When monoclinic In3GaAl2Sb6 (Cm, monoclinic) (Cm order with 67% unlike pairs) is calculated with HSE, the enthalpy of formation is -0.24 eV per atom.
When tetragonal La2Ni4InSi3 (P-4m2, tetragonal) (-4.5% uniaxial strain along [100], other dimensions held) is calculated with CHGNet 0.3.0 (machine-learned potential), the strain energy is 13.91 meV per atom and the applied uniaxial stress (σ > 0 for tension) is -6.173 GPa.